Task: estimate the r²SCAN on r²SCAN+rVV10 geometries result for a Cl atom (in Cl3Hf; bonded to Hf; one of 3 alike) of the adsorbed product of the step O-H* + HfCl4 → O-HfCl3* + HCl on α-cristobalite SiO2(101) with OSiMe3 and OH coverages of 2.4 and 2.4 nm⁻² (coverage 0.61 per nm²) (remark: one of several forms of this termination; the product may have lower forms).
Answer: ground-state Bader charge of Cl -0.57 e, Bader atomic charge q(Cl) in the core-hole final state, hole charge counted 0.10 e, ΔN_Bader of the adsorbate (core-hole state minus ground state, overestimates charge transfer) 0.17 and range of initial-state Cl 2p3/2 core-level shifts among like atoms (max − min) 0.16 eV

Q: What does r²SCAN on r²SCAN+rVV10 geometries give for a Cl atom (bonded to Si, and to Ir of the surface) of intact adsorbed SiMe3Cl on p(2×2)-O/Ir(111) (0.25 ML, fcc hollow) (coverage 0.98 per nm²) (remark: at best metastable, as a reacted form is lower)?
A: The ground-state Bader charge of Cl is -0.66 e, the Bader atomic charge q(Cl) in the core-hole final state, hole charge counted is -0.07 e and the ΔN_Bader of the adsorbate (core-hole state minus ground state, overestimates charge transfer) is 0.36.